Simulation summary

1. bare α-quartz SiO<sub>2</sub>(0001), closed by siloxane bridges, band of the antisymmetric deformation of CH3 bonded to Si (6 modes per cell) at the reacting site after the step SiMe3(NMe2) → SiMe3* + NMe2*, 1.4 nm² surface cell: rev-vdW-DF2 (remark: not checked against measurements; the product may have lower forms) infrared intensity I<sub>⊥</sub> (per cell, field perpendicular to the surface plane) 7.2 km/mol
2. reaction CoCp(CO)2* → Co(CO)2* + (Cp)* on Si-terminated CoSi2(111) precovered with 3.4 (Cp) per nm², supercell area of 1.49 nm²: rev-vdW-DF2 (remark: the barrier may be far too high, as the path may not begin at the reactant's lowest pose; the layer rearranges into a higher form than its reference, and a lower one may exist; the search may have missed a lower arrangement of the layer; DFT didn't follow the whole path) cobalt-carbon distance in the activated complex (bond being broken) 2.08 angstrom, rigid-slab imaginary frequency at the first-order saddle point, given as a positive number 86 cm⁻¹, net Bader charge on the adsorbate in the activated complex -0.56 e, zero-point energy correction to the forward activation energy -0.10 eV
3. amorphous indium zinc oxide with an atomic In:Zn ratio of 1:5, In atom (bonded to 5 O and 1 H; to 6 O without the defect; 2.21 Å from the defect) at an O vacancy holding one H (charge +1; as H on metal; the missing O was bonded to 2 In and 2 Zn; nearest metals Zn at 1.9 Å, In at 2.2 Å, In at 2.4 Å, Zn at 2.7 Å and Zn at 3.6 Å): HSE06 on r2SCAN geometries (remark: such values missed their lab check, which had only other elements; a learned potential made the glass) C_Q(¹¹⁵In) -316 MHz
4. zinc blende SiGe (space group F-43m), S<sub>Si</sub> center, an ordered alloy, charge +1, spin 1/2, about Td symmetry, nucleus: Si with 4 Ge at 2.39 to 2.41 Å, 2.39 Å from the atom with the most spin, mean of 12 alike: DD-PBE0 on HSE06 geometries integrated spin magnetization in the atom's Voronoi volume 0.010 electrons